DFT results

Task: estimate the DFT (r2SCAN) result for a complex of an Al-on-Ga substitution and a Ge-on-Ga substitution (Al_Ga–Ge_Ga) in beta-Ga2O3 [No. 12] (+1 charge state, on two gallium sites, the first with 6 oxygen neighbors at 1.94–2.07 Å, the second with 4 at 1.84–1.87 Å).
Answer: QTAIM charge of a single Ga atom 4.5 Å away from the defect centre 2.00 e

Task: estimate the r2SCAN+rVV10 result for the reaction O(surface) + F2(g) → 2 F(surface) + 1/2 O2(g) on fluorinated wurtzite-phase ZnO(10-10) in a rearranged configuration carrying F, with O atoms replaced at an areal density of 1.5 nm⁻², each by 2 F (A = 1.34 nm² per surface cell) (remark: not checked against measurements; a rebuilt layer, which a real surface needn't reach).
Answer: integral reaction energy at this coverage, averaged from zero coverage -4.15 eV

Task: estimate the PBEsol (partly with r2SCAN force constants) + T-matrix and Boltzmann transport result for an Al interstitial defect (Al_i) in zinc-blende InP (defect charge +2, spin moment 1 μ_B, 1×10²⁰ defects per cm³, phonon-electron scattering not included) (remark: the same calculation in r2SCAN missed its lab check on dopants that give free carriers; the defect's scattering is probably a little low; leaves out scattering by the defect's spin or reorientation).
Answer: lattice thermal conductivity (T = 300 K, boundary mean free path Λ_b = 20 nm) 3.10 W m-1 K-1, lattice thermal conductivity (T = 300 K, boundary mean free path Λ_b = 100 nm) 6.26 W m-1 K-1 and lattice thermal conductivity (T = 300 K, boundary mean free path Λ_b = 1000 nm) 12.9 W m-1 K-1

Q: What does HSE06 on r2SCAN geometries give for an O atom (bonded to 1 In and 3 Zn; 4.00 Å from the defect) at interstitial H (charge +1; as a hydroxyl; nearest metals Zn at 2.4 Å, Zn at 2.5 Å, In at 2.7 Å, In at 2.7 Å and Zn at 3.0 Å) in a-In-Zn-O (cation ratio In:Zn = 1:2) (remark: such values missed their lab check; a learned potential made the glass)?
A: The ¹⁷O QCC (C_Q) is -1.47 MHz.

Q: What does DD-PBE0 on HSE06 geometries give for a complex of an In-on-Ga substitution and a F interstitial defect (In_Ga–F_i) in wurtzite GaN (charge 0, spin 1/2, about C1 symmetry, nucleus: Ga with 4 N at 1.93 to 1.99 Å and 1 F at 2.01 Å, 1.99 Å from the atom with the most spin) (remark: this charge is never the stable one)?
A: The C_Q(⁶⁹Ga) is -16.8 MHz and the spin density integrated over the atom's Voronoi cell is -0.007 electrons.

Q: What does DFT (r2SCAN) give for an O vacancy with added H near the interface of SiO2 on the polar faces of GaN (1.2 Å into the amorphous SiO2 from interface 1, the Ga face, (0001), of GaN against SiO2) (remark: one site in one model; the passivant doesn't stay bonded at the defect; includes a wider rearrangement of the stack; the same calculation in HSE06 missed its lab check)?
A: The energy of the +3/+1 transition level relative to the valence-band edge of GaN is 0.99 eV.

Q: What does hybrid DFT (HSE06) give for a Co-on-Hf substitution (Co_Hf) in HfSiO4 [No. 141] (charge -2, spin 3/2, about Cs symmetry, nucleus: O with 1 Si at 1.60 Å and 1 Hf at 2.04 Å, 2.39 Å from the atom with the most spin)?
A: The atomic p spin population ρ_p (PAW sphere) is 0.018 electrons.

Task: estimate the PBEsol on HSE06 geometries result for a complex of an Y-on-Zr substitution and the O vacancy (Y_Zr–V_O) in monoclinic ZrO2 [No. 14] (charge 0, spin 1/2, on the O site with 3 Zr at a mean 2.09 Å, about C1 symmetry, nucleus: Zr with 7 O at 2.06 to 2.27 Å, 3.4 Å from the atom with the most spin) (remark: hardly checked against measurements for such a metal; much of the isotropic part may be the PAW potential's error; the isotropic part is numerically unsure by about 3 MHz; the orbital term is left out, and may be large; the isotropic part lacks core polarization).
Answer: ⁹¹Zr isotropic hyperfine coupling constant -8.73 MHz

Q: What does RPBE//r2SCAN+rVV10 give for the etch step *TaF + *F → TaF2(g) (the Ta is an adatom, and takes F from the terrace) on Ta(110) with 0.8 F/nm² on the terrace (A = 1.23 nm² per surface cell) (remark: not checked against measurements; its electronic state is in doubt)?
A: The surface reaction energy before product desorption is -0.36 eV.

Task: estimate the DD-PBE0 on HSE06 geometries result for a complex of a C-on-B substitution and the N vacancy (C_B–V_N) in hexagonal BN (at the measured lattice, charge -1, spin 1/2, about C1 symmetry, nucleus: N with 3 B at 1.42 to 1.63 Å, part of the defect, 2.8 Å from the atom with the most spin) (remark: this charge is never the stable one).
Answer: a_iso(¹⁴N) 0.24 MHz, dipolar hyperfine coupling T of ¹⁴N (A∥ = A_iso + 2T) 0.33 MHz, quadrupolar coupling constant C_Q for nitrogen-14 -2.73 MHz and spin density integrated over the atom's Voronoi cell 0.004 electrons

Q: What does HISS give for a complex of a Mg-on-Al substitution and a H interstitial defect (Mg_Al–H_i) in alpha-Al2O3 (spin state with total moment 1 μB for defect charge +1 and 0 μB for defect charge 0, metastable form of the defect at charge +1) (remark: one charge is never the lowest (negative U); from an extrapolated curve; such values missed their lab check)?
A: The structural relaxation energy of the q = +1 state from the atomic positions of the q = 0 state is 1.55 eV and the Huang–Rhys factor on the q = +1 potential energy surface, starting from the q = 0 structure is 25.

Task: estimate the LAK on r2SCAN geometries result for an In atom (with a share of the trapped electrons; neighbours O at 2.11, 2.11 and 2.19 Å; nearest metal Ga at 2.62 Å; 1.33 Å from the defect) at an O vacancy with one H 2.7 Å away (charge -1; as H on metal; the missing O was bonded to 1 In, 1 Ga and 1 Zn; the metals nearest to the vacant site are In at 1.3 Å, Ga at 1.6 Å, Zn at 2.7 Å, In at 3.1 Å and Ga at 3.4 Å) in amorphous InGaZnO4 cooled from the melt at 270 K/ps (remark: such values missed their lab check, which had only other elements; a learned potential made the glass; metals trap two of the electrons, and in HSE06 such forms are almost never as stable as charge +1).
Answer: C_Q(¹¹⁵In) -295 MHz and electric-field-gradient (EFG) asymmetry η 0.58

Task: estimate the HSE06 ΔSCF on r2SCAN+rVV10 geometries result for a C atom (in C2H5O; bonded to 2 H, O and C) of reacted Si(OEt)4 (split into C6H15O3Si (on Hf and O) and C2H5O (on Hf)) on fluorinated monoclinic HfO2(001), with 7.6 bridging F per nm² (coverage 0.95 per nm²) (remark: its lab check passed, but had no case like this; one of several forms of this termination; the surface is metastable, as it has a lower form; other products may be lower).
Answer: C 1s BE (vs. E_vac of the adsorbate-free surface, one-point calibration to experiment) 291.53 eV

Task: estimate the HSE06+rVV10 on r2SCAN+rVV10 geometries result for a single Au adatom on freestanding graphene with a four-atom hole (one C and its three neighbours) passivated by one H per rim atom (6 rim atoms) (remark: not checked against measurements; the highest hop lies on one face, not in the crossing).
Answer: penetration barrier through the sheet from the most stable site 1.41 eV

Task: estimate the r2SCAN on r2SCAN+rVV10 geometries result for an O atom (in C2H6GaO3; bonded to 2 O) of the adsorbed product of the step O-GaMe2* + O3 → O-GaMe(OOOMe)* (earlier: GaMe3 binds at O-H and loses Me as CH4) on (101) face of alpha-cristobalite SiO2 carrying 4.9 hydroxyls per square nanometre as single silanols (adsorbed at a surface density of 0.61 × 10¹⁴ per cm²) (remark: the product may have lower forms; less sure, as electrons probably drifted into a level that the hole pulls down).
Answer: Bader charge of O with the core hole (hole charge included) 0.02 e and number of electrons gained by the adsorbate on core-hole formation from Bader analysis, which overestimates the charge transfer 0.15

Q: What does RPBE on r2SCAN+rVV10 geometries give for a ferroelectric o-phase (Pca21) ZrO2 (001) layer between two grounded Cu (111) contacts (8-cation-layer monodomain film, abrupt interfaces, face-centered cubic copper strained to match, cubic fluorite as the polarization reference) (remark: the same calculation in r2SCAN+rVV10 missed its lab check; includes any change in the interface's bonding)?
A: The ΔΦ_B for electrons (P away from electrode − P toward electrode) is -0.68 eV.

Task: estimate the harmonic transition-state theory on r2SCAN+rVV10//rev-vdW-DF2 result for the dissociation of adsorbed CH3CH2I into adsorbed CH2CH2I and H on Cl-precovered Ru(0001) (5.9 Cl atoms per nm²) (lateral cell area: 1.02 nm²) (remark: the same calculation in rev-vdW-DF2 missed its lab check on clean surfaces' barriers; the barrier may be too high, as the path starts above the reactants' lowest state; any barrier to entering the layer is left out).
Answer: base-10 logarithm of the reaction probability per incident gas molecule at 300 °C, if not blocked by the layer -2.1

Q: What does rev-vdW-DF2 give for the dissociation of adsorbed SiBrN(CH3)2 into adsorbed SiN(CH3)2 and Br on Si/Ti-terminated C54 TiSi2(131) (a < b < c setting) (remark: this method missed its lab check; a pose with a barely broken bond is lower; an earlier saddle may be higher)?
A: The activation energy (E_a) relative to the adsorbed reactant state is 0.28 eV.

Task: estimate the harmonic transition-state theory on rev-vdW-DF2 result for MoO2Br2* + Si* → MoO2Br* + SiBr* on Mo3Si(110) (Si termination, precovered with 17.7 Si per nm²) (lateral cell area: 1.35 nm²) (remark: this method missed its lab check on clean surfaces' barriers; the surface itself rearranges; an adsorbed state may be short-lived; the layer rearranges into a higher form than its reference, and a lower one may exist; the search may have missed a lower arrangement of the layer; a lower path, on which other bonds change too, may exist; a lower minimum lies just before the saddle).
Answer: log10 of the forward rate constant in s⁻¹ at 200 °C, per site at unit coverages 9.3, log10 of the forward rate constant in s⁻¹ at 300 °C, per site at unit coverages 9.8 and log10 of the forward rate constant in s⁻¹ at 400 °C, per site at unit coverages 10.2

Task: estimate the HSE06 on r2SCAN geometries result for an O atom (bonded to 4 Ga; 3.60 Å from the defect) at two interstitial H from a split H2 (charge 0; as one H on metal and a hydroxyl; the metals nearest to either H are Ga at 1.6 Å, Ga at 2.4 Å, Ga at 2.5 Å, Zn at 2.8 Å and Ga at 3.0 Å) in a-Ga-Zn-O (cation ratio Ga:Zn = 5:1) (remark: such values missed their lab check; a learned potential made the glass).
Answer: ¹⁷O QCC (C_Q) 3.52 MHz

Q: What does DFT (r2SCAN) give for an O atom (bonded to 1 Ga and 2 Zn; 2.92 Å from the defect) at an O vacancy holding two H (charge 0; as two H on metals; the missing O was bonded to 4 Zn; nearest metals Zn at 1.6 Å, Zn at 2.1 Å, Zn at 2.1 Å, Zn at 2.7 Å and Zn at 3.5 Å) in a-Ga-Zn-O (cation ratio Ga:Zn = 1:5) (remark: such values missed their lab check; a learned potential made the glass; includes a lasting rearrangement of the glass)?
A: The ¹⁷O QCC (C_Q) is 5.66 MHz and the electric-field-gradient (EFG) asymmetry η is 0.28.

Q: What does DFT (PBEsol) give for a vanadium interstitial defect in cubic GaP (minimum-energy geometry along the jump path) (remark: not checked against measurements)?
A: The diagonal component of the isotropic elastic dipole tensor, P_11 = P_22 = P_33 (charge state 0, positive for lattice expansion) is 3.8 eV.

Task: estimate the r2SCAN + harmonic transition-state theory result for an O-vacancy defect near the SiO2/Si(001) interface, structure 3 (5.7 Å into the amorphous SiO2 from interface 1, total charge 0, reaction: Si-Si + H2O → Si-OH + H-Si) (remark: one path at one site in one model; only H's modes are counted, with one too many at the saddle; no tunnelling; not checked against measurements).
Answer: H/D KIE for the forward step at 125 °C 1.8, H/D KIE for the forward step at 400 °C 1.4, hydrogen/deuterium rate ratio of the back reaction at 125 °C 0.9 and hydrogen/deuterium rate ratio of the back reaction at 400 °C 1.0

Q: What does ωB97X-D3(BJ) give for an intermediate of the gas-phase ligand exchange Ni(CH2CHCH2)Cp + SiH2I2 → NiCpI + SiH2ICH2CHCH2 (S = 0, its only reacting bonds being the original Ni–C and the newly formed Ni–I)?
A: The interatomic distance R(Ni-C) for the bond cleaved during the reaction is 1.97 Å, the Ni-C MBO (bond broken on reaction) is 0.93, the interatomic distance R(Si-I) for the bond cleaved during the reaction is 2.94 Å, the Si-I MBO (bond broken on reaction) is 0.26, the Ni–I distance (bond formed in the reaction) is 2.45 Å and the Ni-I Mayer bond order (bond formed by the reaction) is 0.91.